Ga2TeSe in Cm / MACE-MPA-0+D3(BJ) (machine-learned potential) / Voigt–Reuss–Hill shear modulus: 14.75 GPa / E_Hill: 37.75 GPa